r2SCAN ΔSCF on r2SCAN+rVV10 geometries predicts that a C atom (in C6H18N3Sn; bonded to 3 H and N; one of 6 alike) of the adsorbed product of the step O-H* + Sn(NMe2)4 → O-Sn(NMe2)3* + HNMe2 on amorphous SiO$_{2}$ with 4.1 OH groups/nm² (0.69 nm⁻² coverage) (remark: its lab check passed, but had no case like this; one small patch, and a learned potential made the glass; the surface is metastable, as it has a lower form; the product may have lower forms) has an E$_{B}$(C 1s) (adsorbate-free surface E$_{vac}$ = 0, calibrated to one experimental line) of 291.40 eV. r2SCAN+rVV10 predicts that the reaction O-H* + ZrCp(NMe2)3 → O-Zr(C5H5)(NMe2)2* + HNMe2 (first ligand exchange) on hydroxylated monoclinic ZrO$_{2}$(-111) with 4.5 bridging OH/nm² (surface cell area 1.33 nm²) (remark: this method missed its lab check on barriers; the path ends above the lowest product, and the step's own rise may be far lower; the saddle covers only part of the step; the saddle may be that of another motion) has an overall reaction barrier, maximum energy rise from any state to a subsequent state, including product desorption of 0.27 eV. RPBE gives a near-interface O vacancy in HfO$_{2}$/SiO$_{2}$/strained Si$_{0.75}$Ge$_{0.25}$(001) (in-plane lattice constant of Si) (0.3 Å into the Si0.75Ge0.25 from interface 1, the upper (001) face of Si0.75Ge0.25 against SiO2, total charge 0, reaction: Si-Si + H2S → Si-SH + H-Si) (remark: one path at one site in one model; an end point may not be fully relaxed; the path dips below its end; not checked against measurements) a formation energy of the final state from the neutral site and gas-phase H$_{2}$S of 1.39 eV. rev-vdW-DF2 gives CH$_{3}$ adsorbed on a (211) rhodium surface already carrying 1.7 ethylcyclopentadienyl ligands per square nanometer (1.78 nm² surface supercell) (remark: this method missed its lab check on clean surfaces) an energy of adsorption (negative = exothermic) of -2.39 eV. r2SCAN+rVV10 predicts that monoclinic (P21/c) Hf0.5Zr0.5O2 with Pr on 6.25% of the cation sites and compensating vacancies on 1.56% of the O sites (stress-free, one quasi-random Hf15Zr15Pr2O63 cell) has a theoretical density of 7.843 g cm⁻³ and an effective polar phonon frequency of 337 cm⁻¹. r2SCAN meta-GGA predicts that Zn-doped SiGe (F-43m, 6.25% of Ge sites substituted, 1.5×10²¹ cm⁻³) (ordered alloy supercell, periodic charge-neutral doping, pristine r2SCAN lattice constants, SOC not included) (remark: not checked against measurements) has a number of free holes per dopant atom of 2. rev-vdW-DF2 gives the reaction HCOOH* → COOH* + H* on Ir(111) precovered with 1.9 (Cp) per nm² (1.61 nm² cell) (remark: this method missed its lab check on clean surfaces' barriers; the layer has a lower arrangement that the search missed; any barrier to entering the layer is left out) an E$_{TS}$ relative to the gas-phase reactant of -0.12 eV. rev-vdW-DF2//r2SCAN+rVV10 predicts that the etch step CCl4(g) → CCl3 (on 3 Ni) + Cl (on 3 Ni), where the CCl3 is held only through its Cl, with no bond from its C to the surface (CCl4 breaking its C-Cl bond) on uncovered Ni(111) surface (surface unit cell of 0.83 nm²) (remark: not checked against measurements) has an E$_{ads}$ of the reactant prior to reaction (more negative = stronger binding) of -0.67 eV. HISS predicts that the point defect Sc$_{\mathrm{Ce}}$ in ceria (CeO$_{2}$) [Fm-3m] (total spin moment of 2 μB in the +1 charge state and 1 μB in the 0 charge state) (remark: the same atoms are lower as another defect; the host itself traps this carrier about as well; this method missed its lab check) has a trap level E$_{t}$ − E$_{v}$ (0/+1) of 1.17 eV and a trap depth E$_{c}$ − E$_{t}$ (0/+1) of 3.10 eV. r2SCAN meta-GGA predicts that Au at the coincidence interface of Cu(111) with N-terminated WC-type TaN(0001) (one solute atom per 0.66 nm², matched at 4:3 surface cells, rotated by 30°, TaN strained by -0.6% and -0.6%) (remark: this method missed its lab check; an idealized interface, with no sites tried inside the TaN; the fracture surfaces are metastable; the host has moments that may be an artifact) has a solute-induced change in the work of separation per solute atom in the Rice-Wang model, solute on the TaN side after fracture (negative = embrittling) of -0.05 eV and an areal change in work of separation caused by the solute (negative if embrittling), solute on the TaN fracture surface of -0.01 J m⁻². r2SCAN + T-matrix gives the point defect Ag$_{\mathrm{Mg}}$ in periclase (magnesium oxide) (charge state -1) (remark: not checked against measurements; the defect's scattering is probably a little low; a charged defect's resonance can depend on the cell's size) a lowest resonance frequency in phonon scattering from the phase shifts, including broad resonances of 3.3 THz. LAK on r2SCAN geometries gives Cl-substituted cubic SrTiO$_{3}$ (Pm-3m) ([Cl] = 2.1×10²¹ cm⁻³, 4.17% of O sites) (without spin-orbit coupling, periodic arrangement of neutral dopant atoms, undoped bulk r2SCAN cell dimensions) (remark: not checked against measurements; forms that distort the whole host were lower) an E$_{v}$(doped) − E$_{v}$(undoped) for the lowest sublevel of the split edge of -0.098 eV, a spectral weight carried by the lowest component of the split valence band maximum of 56 %, a doping-induced shift of the second-lowest sublevel of the split valence band edge of 0.008 eV and a spectral weight of the second-lowest VBM-derived level of 33 %. r2SCAN with a full core hole predicts that an O atom (neighbours Ga at 1.93 Å (which has 4 O), In at 2.11 Å (5 O), In at 2.20 Å (5 O)) in amorphous InGaZnO4 (cooled at 3 K/ps) (defect-free, quenched sample 6, 1 eV broadening, energy scale calibrated to ZnO's measured peak) (remark: such values missed their lab check; a learned potential made the glass) has an O K-edge absorption onset at a cross section of 0.25 Mb of 531.30 eV, a centre of gravity of the oxygen K-edge X-ray absorption spectrum over 528–548 eV of 538.48 eV, an energy position of peak 1 of 5 in the O K-edge X-ray absorption near-edge structure of 532.5 eV, a hν at the 2nd of 5 O K-edge absorption maxima of 535.1 eV, an O K-edge absorption peak energy (3rd of 5 peaks) of 537.7 eV and a location of the 4th of 5 maxima in the O K-edge absorption cross-section of 539.5 eV. DD-PBE0 on HSE06 geometries gives the V$_{\mathrm{Al}}$–Hf$_{\mathrm{Al}}$ complex in θ-alumina [C2/m] (charge 0, spin 1, on the Al site with 4 O at a mean 1.77 Å and the Al site with 4 O at a mean 1.77 Å, about Cs symmetry, nucleus: Al with 4 O at 1.74 to 1.79 Å, 1.79 Å from the atom with the most spin, mean of 2 alike) (remark: the ground state is unsure) a ²⁷Al C$_{Q}$ of -7.15 MHz and an integrated spin magnetization in the atom's Voronoi volume of -0.002 electrons. r2SCAN+rVV10 predicts that the reaction B-O + HBr → B-Br + H-O of one molecule with one B-O bond in Si$_{28}$B$_{6}$P$_{4}$O$_{75}$ model of BPSG with three B and two P for every 14 Si (local environment of one typical 1.35 Å bond: 3 O around the attacked B, 1 B and 1 Si around the departing O, with a 142° bond angle at the latter) (remark: not checked against measurements; the glass is a bond-switching model) has a pre-reactive complex energy relative to the separated reactants (free molecule and empty glass) of -0.08 eV. r2SCAN molecular dynamics predicts that one impact of a neutral 5 eV H atom on rearranged amorphous Si$_{3}$N$_{4}$ with NH$_{2}$ and NH groups (θ = 0°, aim point 0.1 Å from the topmost Si atom, impact parameters 0.60 Å to H at 0.7 Å above the top and 0.66 Å to N at the top, T = 0 K, depth positive below the host's topmost atom and negative above) (remark: one trajectory, not a mean; a learned potential made the glass) has a projectile kinetic energy at 12 fs of 1.96 eV, a projectile kinetic energy at 15.6 fs of 1.32 eV, a projectile kinetic energy at 67.9 fs of 0.94 eV, a projectile kinetic energy at 123.2 fs of 0.32 eV, a projectile kinetic energy at 165.7 fs of 0.89 eV and a projectile kinetic energy at 230 fs of 1.05 eV.